Computed values

DFT (PBEsol) predicts that AlGaP2 (P-4m2) (remark: doubtful: it includes the strain energy of another functional's geometry) has an energy of mixing ΔE_mix (reference states: AlP and GaP, both in space group F-43m) of 3.808 meV atom⁻¹. DFT (r2SCAN) gives Al3GaP4 (P-43m) an energy of mixing ΔE_mix (reference states: AlP and GaP, both in space group F-43m) of 2.694 meV atom⁻¹. DFT (r2SCAN) gives ordered Al0.25Ga0.75P (P-43m) an energy of mixing ΔE_mix (reference states: AlP and GaP, both in space group F-43m) of 2.766 meV atom⁻¹.